Compound, Symmetry, Case, Theory, Remark, Result
W3MoS6Se2, P3m1, +1.5% uniaxial strain along [11-20], GFN1-xTB (tight binding), -, "hole eff. mass (directional harmonic avg.) 0.699 mₑ; E_strain 2.100 meV/atom; uniaxial stress (+ tensile, − compressive) 2.514 GPa"
Bi3SbTe6, R3m, (0001) in-plane biaxial strain of -0.8%, PBE+D3, doubtful: the gap is so narrow that the bands may be inverted, hole eff. mass (directional harmonic avg.) 0.063 mₑ
defect chalcopyrite CdGa2Se4, I-4, "+1.5% biaxial strain in the (110) plane, other dimensions held", PBE, -, hole eff. mass (directional harmonic avg.) 0.342 mₑ; E_strain 2.438 meV/atom; mean biaxial stress (tension positive) 1.109 GPa
Ag3AsO3, R3c, "+2% biaxial strain in the (0001) plane, other dimensions held", PBEsol, -, hole eff. mass (directional harmonic avg.) 1.155 mₑ; E_strain 5.235 meV/atom; mean biaxial stress (tension positive) 3.107 GPa
InGaS2, -, 2D form, WC, doubtful, hole eff. mass (directional harmonic avg.) 3.084 mₑ
beta-lithium orthophosphate, -, +1.6% [001] uniaxial strain, rSCAN, -, hole eff. mass (directional harmonic avg.) 3.345 mₑ
Ga3Al3As5Sb, Cm, "+2% biaxial strain parallel to (001), zero out-of-plane strain", PBE+D3(BJ), -, hole eff. mass (directional harmonic avg.) 0.106 mₑ; E_strain 9.508 meV/atom; mean biaxial stress (tension positive) 3.013 GPa
WMoSe2Te2, P-6m2, -, LDA, -, hole eff. mass (directional harmonic avg.) 0.589 mₑ
MgZnSi2N4, P2_1, (001) in-plane biaxial strain of -0.75%, PBEsol, -, hole eff. mass (directional harmonic avg.) 1.262 mₑ; E_strain 1.329 meV/atom; mean biaxial stress (tension positive) -2.592 GPa
cubic potassium metatantalate, -, "-4.5% uniaxial deformation along [111], cell otherwise fixed", PBE, doubtful, hole eff. mass (directional harmonic avg.) 1.488 mₑ
CuInClBr, Amm2, -, optB88-vdW, doubtful, hole eff. mass (directional harmonic avg.) 0.991 mₑ
W2Mo2S7Se, Pm, -, GLLB-SC, -, hole eff. mass (directional harmonic avg.) 0.752 mₑ
PbAl2HfO6, P4/mmm, -, PBEsol, doubtful, hole eff. mass (directional harmonic avg.) 0.469 mₑ
alpha-aluminium orthophosphate, -, shear strain of +4.5% between the [0001] and [11-20] directions, PBE, doubtful, hole eff. mass (directional harmonic avg.) 3.572 mₑ
Li2SbAsO6, R-3, R-3 order with 100% unlike pairs, r2SCAN, doubtful, hole eff. mass (directional harmonic avg.) 3.315 mₑ
InAl4BN6, P3m1, -, GLLB-SC, -, hole eff. mass (directional harmonic avg.) 0.847 mₑ
InS (indium(II) sulfide), -, "2D form, -1.5% in-plane uniaxial strain perpendicular to the shortest lattice vector", LDA, doubtful, hole eff. mass (directional harmonic avg.) 4.107 mₑ
SnGe2SiO8, C2/m, -, LDA, -, hole eff. mass (directional harmonic avg.) 1.360 mₑ
Mg2ZnO3, P-3m1, +2% uniaxial strain along [0001], LDA, -, hole eff. mass (directional harmonic avg.) 1.056 mₑ
LiBiWO6, Imma, in the LiSbWO6 lattice, r2SCAN, -, hole eff. mass (directional harmonic avg.) 2.021 mₑ
WMo3Se8, Pmm2, "+1.5% biaxial strain parallel to (010), zero out-of-plane strain", rev-vdW-DF2, -, hole eff. mass (directional harmonic avg.) 0.910 mₑ; E_strain 5.870 meV/atom; mean biaxial stress (tension positive) 3.112 GPa
Al12P6As3BiSb2, P1, -, PBE, -, hole eff. mass (directional harmonic avg.) 0.243 mₑ
MgZn4O5, I-4m2, (110) in-plane biaxial strain of +2%, WC, -, hole eff. mass (directional harmonic avg.) 0.573 mₑ
BiSbSe2Te, R3m, -, r2SCAN+D3(BJ), -, hole eff. mass (directional harmonic avg.) 0.298 mₑ
Sc2GeHfO7, Cm, (001) in-plane biaxial strain of +2%, PBE, doubtful, hole eff. mass (directional harmonic avg.) 3.184 mₑ
NaBiS2 (sodium bismuth disulfide), I4_1/amd, (001) in-plane biaxial strain of +2%, PBEsol, -, hole eff. mass (directional harmonic avg.) 0.172 mₑ; E_strain 8.342 meV/atom; mean biaxial stress (tension positive) 2.890 GPa
WMoSSe3, Pmn2_1, -, PBE+D3(BJ), -, hole eff. mass (directional harmonic avg.) 0.826 mₑ
Ca2Ta2O7, Fd-3m, -, revPBE, -, hole eff. mass (directional harmonic avg.) 1.679 mₑ
LiBiO3 (lithium bismuthate), R-3, -, PBEsol, -, hole eff. mass (directional harmonic avg.) 3.700 mₑ
Ca2BiNbO6, Pmm2, -, r2SCAN+rVV10, doubtful, hole eff. mass (directional harmonic avg.) 1.167 mₑ
ScGa2In3N6, C2/m, +1% uniaxial strain along [001], mBJ, -, hole eff. mass (directional harmonic avg.) 0.695 mₑ
CdMgSSe, P3m1, +1.5% [1-100] uniaxial strain, PBE+D4, -, hole eff. mass (directional harmonic avg.) 0.408 mₑ